Simulation summary

r2SCAN meta-GGA predicts that Cl₂OSr₂ in Cmmm (at 3 GPa) has a CBM effective mass of 0.62 m_0.
In experiments on BP (F-43m), the band gap is 2.0 eV (298 K). DFT-LDA predicts that boron monophosphide (BP) in P6̄m2 has a calculated band gap of 0.53 eV.
DFT-LDA gives Al₁₀TaTi₂W₃ in P4mm a ρ of 7.628 g cm⁻³, an average distance from each atom to its closest neighbor of 2.703 angstrom, a lattice parameter a of 3.822 angstrom, a unit cell dimension c of 16.36 angstrom and a mean bond length between the Ta site and its 12 nearest neighbours of 2.799 angstrom.
DFT (PBE) gives Ba₂O₉SrTi₃ in Pm (-1.6% biaxial strain in the (001) plane) a volume per atom of 13.1 A^3/atom.
DFT (PBE) predicts that Si2As2O in Cmc21 has a hole effective mass (harmonic mean over directions) of 0.780 m_0, a polycrystalline shear modulus in the Voigt-Reuss-Hill approximation of 28.83 GPa, a modulus of elasticity (Hill average) of 66.62 GPa, a Poisson's ratio (Voigt–Reuss–Hill average) of 0.155 and a polycrystalline longitudinal elastic wave velocity v_l of 4.487 km/s.
r2SCAN meta-GGA predicts that ordered Hf₀.₇₅Ti₀.₂₅N in Pm3̄m (+1.5% uniaxial strain along [111], other dimensions held) has an average distance from each atom to its closest neighbor of 2.241 angstrom, a minimum first-shell coordination distance d_min of Ti of 2.241 angstrom and a maximum distance from Ti to its first-shell neighbors of 2.241 angstrom.
GW (G₀W₀@PBE) predicts that BN₂Sc in Pmn2₁ has a calculated band gap of 1.82 eV.
Experiment gives ScSb (Fm-3m) a bulk modulus of 58 GPa. DFT-LDA gives rock-salt ScSb in Fm-3m a bulk modulus of 78 GPa.